r²SCAN run on orthorhombic Ru3B [Cmcm] finished: real permittivity ε′ at 633 nm = -12, imaginary part of the dielectric function at 633 nm = 34
r2SCAN+rVV10 run on orthorhombic LaSn2Te4 [Cmcm] finished: plasma frequency = 2.71 eV, √⟨v_F²⟩ = 4.56 ×10⁵ m/s, ρ0λ product = 31.9 ×10⁻¹⁶ Ω m², ωp,min = 2.08 eV, maximum plasma frequency = 3.63 eV, ρλ product along the best axis = 18.7 ×10⁻¹⁶ Ω m²
r²SCAN run on orthorhombic La2RhGa5 [Cmcm] finished: N(EF) = 0.33 per eV per atom
r2SCAN+U+rVV10 run on tetragonal Cs2CrCl2F4 [I4/mmm] finished: hole effective mass in the ab plane = 2.9 m0, hole effective mass along c = 4.1 m0
r²SCAN run on monoclinic Mn2Pt8Zn [C2/m] finished: manganese electric field gradient (Vzz) = -1.78 ×10²¹ V/m², EFG asymmetry (Mn) = 0.02, absolute value of eQV_zz/h at the manganese nucleus = 14.2 MHz, position of the highest-frequency peak in the manganese NQR spectrum = 4.26 MHz, zinc electric field gradient (Vzz) = -1.05 ×10²¹ V/m², EFG asymmetry (Zn) = 0.86
r²SCAN run on tetragonal Ca2NiAgN [P4/mmm] finished: d ln M/d ln V = 1.43, bulk modulus = 73.2 GPa
r2SCAN+rVV10 run on orthorhombic CsKEu2I6 [Amm2] finished: total magnetic moment per atom = 1.40 Bohr magnetons per atom
r²SCAN run on La3ScAl2O9 [P-3m1] finished: conduction-band effective mass = 0.65 m0
r2SCAN+rVV10 shifted to the HSE06 gap run on triclinic KCu2TcBr8 [P-1] finished: calculated onset energy in excess of the band gap Eg = 0.03 eV, direct absorption onset at α = 10 μm⁻¹ = 0.98 eV, 589 nm absorption coefficient due to k-conserving transitions = 12 per μm, ideal solar cell efficiency for a 0.5 μm thick absorber with direct absorption only = 28.2 %
r2SCAN+U run on KCrAs2O7 [P-1] finished: minimum As–O interatomic distance = 1.66 angstrom, minimum Cr–O interatomic distance = 1.97 angstrom, minimum K–O interatomic distance = 2.75 angstrom
r2SCAN+U run on monoclinic titanium metaphosphate (TiP3O9) [Cc] finished: electron effective mass mn* (density of states) = 6.2 m0, effective density of states for electrons at T = 300 K = 3.9e+20 cm⁻³, energy distance to the next-lowest conduction band with the same spin orientation = 0.00 eV, energy offset to the CBM of the other spin channel = 0.64 eV, mdh* = 15 m0, effective DOS Nv (T = 300 K) = 1.4e+21 cm⁻³
r²SCAN run on orthorhombic Ti2RuPt [Cmcm] finished: absorptive part of the interband relative permittivity at 3 eV = 27, absorptive part of the interband relative permittivity at 5 eV = 11
r²SCAN run on rhombohedral La2IrAu [R-3m] finished: gold 5d occupation number per atom = 9.6, mean energy of the filled gold 5d states measured from the Fermi level = -4.89 eV
r²SCAN run on hexagonal TiMnB4 [P6/mmm] finished: average net Bader charge per Ti atom = 1.54 e, average net Bader charge per Mn atom = 0.99 e, average net Bader charge per B atom = -0.63 e
r²SCAN run on YSnO2N [P63cm] finished: energy above the ground-state hull = 31 meV/atom, cohesive energy = 5.78 eV atom⁻¹, mass per unit volume = 6.14 g/cm³, SOC-corrected formation energy = -2.204 eV atom⁻¹
r²SCAN run on CaLa2Ru [P21/m] finished: average net Bader charge per Ca atom = 0.16 e, average net Bader charge per La atom = 0.70 e, average net Bader charge per Ru atom = -1.56 e
r²SCAN run on tetragonal Ba5Cu2In [I4/mcm] finished: real permittivity ε′ at 633 nm = -5.1, imaginary part of the dielectric function at 633 nm = 11
HSE06 run on orthorhombic lanthanum zirconium oxide (La2Zr2O7) [Cmc2_1] finished: calculated Eg = 5.34 eV
r²SCAN run on monoclinic Zr3Co2Ge4 [C2/m] finished: incompressibility = 144 GPa
r²SCAN run on monoclinic Sr2GaSi [P2_1/m] finished: minimum Ga–Si interatomic distance = 2.57 angstrom, minimum Sr–Si interatomic distance = 3.29 angstrom
r2SCAN shifted to the HSE06 gap run on CoRhIO6 [P-31c] finished: n(E ⊥ c) at 589 nm = 2.62, RI at 589 nm (along c) = 2.29
r2SCAN+U run on AgMn3O8 [C2/m] finished: elastic modulus c44 = 15.8 GPa, elastic modulus c55 = 47.4 GPa, elastic modulus c66 = 37.7 GPa, elastic modulus c15 = 26.0 GPa, elastic modulus c25 = 10.5 GPa, elastic modulus c35 = 9.7 GPa
r2SCAN shifted to the HSE06 gap run on KBaNpO4 [I4mm] finished: n∞ = 1.88, optical dielectric constant = 3.55, real refractive index (589 nm) = 1.92, birefringence Δn at long wavelengths = 0.082, birefringence Δn at 589 nm = 0.076, Abbe number (νd) = 28
r²SCAN run on monoclinic Ho5YN6 [C2/m] finished: V/N = 14.3 Å3/atom